DFT results

## PtCuAu3 in C2/c
DFT-r2SCAN results
unscreened plasma energy of free electrons: 6.57 eV
least unscreened plasma energy over polarisations: 6.35 eV
plasmonic quality −ε1/ε2 at 633 nm: 0.52
sunlight absorbed by an opaque piece: 32 %
daylight through a 10 nm film: 30 %
width of hyperbolic range: 0.00 eV

## Sc7Rh2Te2 in Imm2
DFT-r2SCAN results
interband ε2 (0.5 eV): 51
interband ε2 (0.75 eV): 40
interband ε2 (1 eV): 33
interband ε2 (1.25 eV): 25
interband ε2 (1.5 eV): 17
interband ε2 (2 eV): 12

## Tl5IBr4 in I4/mmm
r2SCAN+rVV10 shifted to the HSE06 gap results
refractive index at long wavelengths: 2.26
electronic permittivity: 5.09
refractive index at 589 nm: 2.41
birefringence at long wavelengths: 0.005
birefringence at 589 nm: 0.009
onset of direct absorption at 1 per μm: 2.83 eV
measured: Tl5IBr4 (phase not stated): refractive index 2.468 (at 589 nm)

## Ca2Rh2Ge in C2/c
DFT-r2SCAN results
elastic constant (C44): 30.3 GPa
elastic constant (C55): 38.4 GPa
elastic constant (C66): 39.3 GPa
elastic constant (C15): -20.0 GPa
elastic constant (C25): 0.8 GPa
elastic constant (C35): -8.0 GPa

## Pd3Pt2Sb in Cmmm
DFT-r2SCAN results
plasma frequency: 4.56 eV
rms Fermi velocity: 4.46 ×10⁵ m/s
resistivity times mean free path: 11.6 ×10⁻¹⁶ Ω m²
lowest plasma frequency: 4.23 eV
highest plasma frequency: 4.98 eV
resistivity times mean free path along best axis: 10.4 ×10⁻¹⁶ Ω m²

## Pa3B2C4 in Immm
DFT-r2SCAN results
mean Bader basin volume (Pa): 17.6 Å³
mean Bader basin volume (B): 5.6 Å³
mean Bader basin volume (C): 12.9 Å³

## Sc(NO3)3 in P2_1/c
r2SCAN+rVV10 results
gap slope with pressure: -1.0 meV/GPa
theoretical gap slope with log volume: 0.03 eV
theoretical least direct gap slope with log volume: -0.08 eV
hydrostatic bulk modulus: 28.2 GPa

## BaMn3O6 in C2/m
r2SCAN+U results
resistivity times mean free path along worst axis: 546 ×10⁻¹⁶ Ω m²
spin polarisation of current: 100 %